Computed values

formula, case, functional, remark, areal density of O(film)–Pt(electrode) contacts [per nm²], shortest distance from a film oxygen atom to an electrode platinum atom [Å], mean contact distance between the film's oxygen and the electrode's platinum atoms [Å], areal density of Hf(film)–Pt(electrode) contacts [per nm²], shortest distance from a film hafnium atom to an electrode platinum atom [Å], mean contact distance between the film's hafnium and the electrode's platinum atoms [Å]
"short-circuited metal-insulator-metal stack of Pt(110), tetragonal P42/nmc Hf0.5Zr0.5O2(100) and Pt(110)", "8 cation planes thick, ordered alloy, clamped to the polar phase's lattice, pseudocubic indices, fourfold axis in the plane along the polar phase's long axis, fcc Pt strained to fit the film, abrupt single-domain model, at the wider of its two interfaces", r²SCAN+rVV10, not checked against measurements; the electrode is strained by up to 5.7%; an electrode reconstructed; the film reconstructed here, 7.6, 2.02, 2.06, 7.6, 2.73, 3.23